First-principles data

At the r2SCAN level, an O atom (neighbours Zn at 1.87 Å (which has 4 O), In at 2.08 Å (5 O), In at 2.16 Å (6 O), Zn at 2.32 Å (4 O); 2.36 Å from the defect) at an O vacancy holding two H (charge +1; as two H on metals; the missing O was bonded to 2 In, 1 Ga and 1 Zn; nearest metals Ga at 2.1 Å, In at 2.2 Å, Zn at 2.3 Å, In at 2.5 Å and Zn at 3.2 Å) in non-crystalline InGaZnO4 (remark: a learned potential made the glass; the structure isn't a minimum in HSE06; this form is never the stable one in HSE06) shows an atomic s spin population ρ_s in the PAW sphere of 0.006 electrons and a p contribution to the atom's net spin in its projector augmented-wave (PAW) sphere of 0.159 electrons.